{"formula": "monoclinic Ga3B5N4As4", "sg": "Cm, monoclinic", "case": "Ga_As^{×} (site 4 of 4), 32-site supercell", "xc": "r2SCAN meta-GGA", "density of states within about 0.4 eV of the Fermi level [states/eV per atom]": 0.056}
{"formula": "ZrNiSi", "sg": "Imm2", "case": "Hf substituting for Zr (site 1 of 2), 1 in 8", "xc": "rev-vdW-DF2", "density of states within about 0.4 eV of the Fermi level [states/eV per atom]": 0.582}
{"formula": "cubic CoFe", "sg": "Pm-3m, cubic", "case": "(110)-oriented surface, 4.0-Å-thick slab", "xc": "PBEsol+SOC", "density of states within about 0.2 eV of the Fermi level [states/eV per atom]": 0.799, "largest spin moment on one atom [μB]": 2.794, "largest orbital moment on one atom, in size [μB]": 0.086}
{"formula": "hexagonal niobium(IV) carbide", "sg": "P6_3/mmc, hexagonal", "case": "v_Nb^{×} (site 1 of 2), Nb-rich case, periodic cell with 48 atoms", "xc": "rev-vdW-DF2", "remark": "doubtful: it includes the strain energy of another functional's geometry", "formation energy [eV]": 4.95}
{"formula": "CrRuIr6", "sg": "P4/mmm", "case": "Ag substituting for Ir (site 1 of 2), 1 in 24", "xc": "PBEsol+DMFT", "largest lasting moment of a d shell in the paramagnet [μB]": 1.496, "largest instantaneous moment of a d shell [μB]": 2.516}
{"formula": "Ba2Ca2As2O", "sg": "I4/mmm", "case": "neutral Ca-on-Ba antisite, 35-atom cell, from the pure elements", "xc": "SevenNet-l3i5+D3(BJ) (machine-learned potential)", "formation energy [eV]": 0.12}
{"formula": "FePt3Ga", "sg": "C2/c", "case": "(100) surface, 4.4 Å film", "xc": "r2SCAN meta-GGA", "magnetic moment [μB/atom]": 0.83}
{"formula": "tetragonal BaSe2S", "sg": "P-42_1m, tetragonal", "case": "(100)-oriented surface, 7.1-Å-thick slab", "xc": "HSE06 hybrid DFT", "calculated band gap [eV]": 2.25}